We ran r²SCAN on Hf5Sn2B8 (space group P-6m2) and found that its crystallographic density D_x is 10.71 g/cm3, its energy relative to competing phases is 21 meV atom⁻¹, its cohesive energy per atom is 6.75 eV/atom and its total DOS at the Fermi energy is 0.13 per eV per atom.
When GaCrMo2O8 (space group Immm) is calculated with r2SCAN+U, the crystallographic density D_x is 5.78 g/cm3.
When HfSnO4 (space group Cmmm) is calculated with r²SCAN, the crystallographic density D_x is 8.09 g/cm3 and the cohesive energy per atom is 6.31 eV/atom.
When monoclinic ordered Zn2In0.5Al0.5AsSe2 (space group C2, #5) is calculated with r²SCAN, the crystallographic density D_x is 5.06 g/cm3, the energy relative to competing phases is 26 meV atom⁻¹ and the cohesive energy per atom is 3.02 eV/atom.
When monoclinic Rb7Ce4GdS12 (space group P2/m, #10) is calculated with r2SCANh, the crystallographic density D_x is 3.92 g/cm3 and the energy relative to competing phases is 40 meV atom⁻¹.
When orthorhombic Cs2PdSb2 (space group Cmcm, #63) is calculated with r2SCAN+rVV10, the crystallographic density D_x is 5.31 g/cm3, the energy relative to competing phases is -40 meV atom⁻¹ and the cohesive energy per atom is 2.93 eV/atom.
When NaLi8Co12Al15 (space group Cmmm) is calculated with r²SCAN, the crystallographic density D_x is 4.02 g/cm3, the energy relative to competing phases is 40 meV atom⁻¹, the cohesive energy per atom is 3.81 eV/atom and the total DOS at the Fermi energy is 0.33 per eV per atom.
We ran r²SCAN on rhombohedral CuTaO3 (space group R-3c, #167) and found that its crystallographic density D_x is 8.83 g/cm3, its energy relative to competing phases is 84 meV atom⁻¹ and its cohesive energy per atom is 6.31 eV/atom.
When AgInHfS4 (space group P4122) is calculated with r2SCAN+rVV10, the crystallographic density D_x is 5.60 g/cm3, the energy relative to competing phases is 96 meV atom⁻¹ and the cohesive energy per atom is 4.54 eV/atom.
When kesterite Ag2ZnGeS4 (space group I-4) is calculated with r²SCAN, the crystallographic density D_x is 4.66 g/cm3, the energy relative to competing phases is -14 meV atom⁻¹ and the cohesive energy per atom is 3.35 eV/atom. In experiments on Ag2ZnGeS4 (tetragonal), the density is 4.6799 g/cm³ (calculated from X-ray cell).
When rhombohedral NaCa3Zr4N8 (space group R-3m, #166) is calculated with r²SCAN, the crystallographic density D_x is 4.86 g/cm3, the energy relative to competing phases is 71 meV atom⁻¹, the cohesive energy per atom is 5.84 eV/atom and the total DOS at the Fermi energy is 0.26 per eV per atom.
When hexagonal Hf3InB5 (space group P-6m2, #187) is calculated with r²SCAN, the crystallographic density D_x is 10.80 g/cm3, the energy relative to competing phases is 25 meV atom⁻¹, the cohesive energy per atom is 6.74 eV/atom and the total DOS at the Fermi energy is 0.25 per eV per atom.
When orthorhombic Hf2Ta4W2N9 (space group Amm2, #38) is calculated with r²SCAN, the crystallographic density D_x is 12.79 g/cm3, the energy relative to competing phases is 121 meV atom⁻¹, the cohesive energy per atom is 7.30 eV/atom and the total DOS at the Fermi energy is 0.08 per eV per atom.
We ran HSE06 on tetragonal Ag15CuBe8Ge8O32 (space group I-4, #82) and found that its crystallographic density D_x is 6.28 g/cm3 and its energy relative to competing phases is 43 meV atom⁻¹.
We ran r2SCAN+rVV10 on AlSi12C12NH (space group P-3m1) and found that its crystallographic density D_x is 3.13 g/cm3, its energy relative to competing phases is 26 meV atom⁻¹ and its cohesive energy per atom is 6.36 eV/atom.
We ran r2SCAN+rVV10 on tetragonal Li2CdGeSe4 (space group I-42m, #121) and found that its crystallographic density D_x is 4.44 g/cm3, its energy relative to competing phases is -16 meV atom⁻¹ and its cohesive energy per atom is 3.30 eV/atom. Measurements on Li2CdGeSe4 (orthorhombic) find a density of 4.357 g/cm³ (calculated from X-ray cell).